a-InGaZnO$_4$ model prepared by cooling at 3 K/ps, O atom (bonded to 1 In, 1 Ga and 2 Zn; 4.00 Å from the defect) at interstitial H (charge +1; as a hydroxyl; nearest metals Zn at 2.4 Å, In at 2.6 Å, In at 2.7 Å, Zn at 2.9 Å and Zn at 3.0 Å) by LAK on r2SCAN geometries (remark: such values missed their lab check; a learned potential made the glass) → ¹⁷O quadrupolar coupling constant C_Q -2.76 MHz